Computed values

Si(100)-(2×1), with one F on each dimer atom, etch step (*Ge)(*Si)SiF2 → the surface without it + SiF2(g) (SiF2 leaving; once the site has reacted with 1 F2; Ge in place of one of the site's Si neighbours), 1.18 nm² cell by RPBE//r2SCAN+rVV10 (remark: r2SCAN+rVV10 missed its lab check on barriers; no saddle was found) → E_a 1.73 eV, max_(i<j) (E_j − E_i) along the reaction path, including desorption 1.87 eV
the gas-phase reaction BMeCl2 → BCl2 + Me by a collision-limit estimate on ωB97M-V//PBE0-D3(BJ) (remark: not checked against measurements) → maximum possible log10 k∞ at 200 °C, k∞ in s⁻¹ -31.6, maximum possible log10 k∞ at 300 °C, k∞ in s⁻¹ -22.9, maximum possible log10 k∞ at 400 °C, k∞ in s⁻¹ -16.8
cubic wolfram (W) (Im-3m), I interstitial migration by RPBE + harmonic transition-state theory on rescaled r2SCAN geometries and vibrations (remark: not checked against measurements; the small cell strains the interstitial, raising its energy; the small cell strains the saddle, raising its energy; most of the impurity would be trapped at vacancies, so a measured diffusivity would be lower) → log10 diffusivity (m²/s, T = 100 °C) -12.9, log10 diffusivity (m²/s, T = 400 °C) -10.4, log10 diffusivity (m²/s, T = 800 °C) -9.3, activation energy for diffusion from the Arrhenius slope at 400 °C 0.40 eV, common logarithm of the diffusion frequency factor D₀ in m²/s at 400 °C -7.4
rhombohedral Rh3Y2Ge (R-3m), single-crystalline, specularity parameter p = 0, average over crystal orientations by RPBE + a Boltzmann size-effect model (remark: not checked against measurements; its bulk resistivity comes from a calculation that missed its lab check) → square-wire resistivity at 295 K and 5 nm linewidth 71.2 μΩ cm, square-wire resistivity at 295 K and 10 nm linewidth 52.8 μΩ cm, square-wire resistivity at 295 K and 20 nm linewidth 43.7 μΩ cm, square-wire resistivity at 295 K and 50 nm linewidth 38.5 μΩ cm
reaction TiI4* + SiH3* → TiI3* + SiH3I* on Si-terminated C49-TiSi2(021) (axes a < c < b) by r2SCAN+rVV10//rev-vdW-DF2 (remark: the same calculation in rev-vdW-DF2 missed its lab check; the surface itself rearranges; further bonds break past the saddle) → E_a relative to separately adsorbed reactants 1.55 eV
α-AlF3(01-12) at its fivefold site, ligand transfer F* + SnCl4 → Cl* + SnFCl3, which hands Cl to a top Al atom (originally bonded to 5 F), 1.92 nm² cell by rev-vdW-DF2//r2SCAN+rVV10 (remark: not checked against measurements; the ligand ends on another atom) → net reaction energy including product desorption, relative to the separated reactants 0.68 eV
gas-phase ion-pair formation e⁻ + AcOMe → CH3C(O)OCH2⁺ + H⁻ + e⁻, parent molecule: methyl acetate by r2SCAN-D4//ωB97X-D3(BJ) (remark: not checked against measurements) → thermochemical threshold E_th(0 K) 10.63 eV
H interstitial in 5:1:3 (In:Ga:Zn) amorphous In-Ga-Zn oxide, mean across sites by HSE06 + transition-state theory with r2SCAN prefactors (remark: a learned potential made the glass; not checked against measurements; in r2SCAN it would probably ionise first at some sites; a larger cell would probably lower r2SCAN's barrier at some sites) → log10(k/s⁻¹) of the lowest-barrier metal-to-metal H hop at 100 °C, q = -1 2.7, log10(k/s⁻¹) of the lowest-barrier metal-to-metal H hop at 250 °C, q = -1 5.7, log10(k/s⁻¹) of the lowest-barrier metal-to-metal H hop at 400 °C, q = -1 7.4